DFT results

We ran r²SCAN on CsTc(O2)2NCl (space group P212121) and found that its mean Bader charge (Cs) is 0.92 e, its mean Bader charge (Tc) is 2.16 e, its mean Bader charge (O) is -0.48 e, its mean Bader charge (N) is -0.61 e and its mean Bader charge (Cl) is -0.56 e.